{"compound": "bare Cu(111)", "system": "reaction Hf(NMe2)4 → Hf(NMe2)3* + NMe2* (Hf(NMe2)4 = tetrakis(dimethylamido)hafnium) at a full inhibitor layer of trichloro(propyl)silane (bound by Si(nPr)Cl3 → SiC3H7Cl2* + Cl*; 2.0 per nm²), 1.48 nm² cell", "method": "r2SCAN+rVV10", "remark": "the inhibitors move aside, over an unknown barrier", "Bader charge on the reacting Cu atom in the transition state [e]": 0.22, "Bader charge on the reacting Hf atom in the transition state [e]": 2.38, "Bader charge on the reacting N atom in the transition state [e]": -1.08}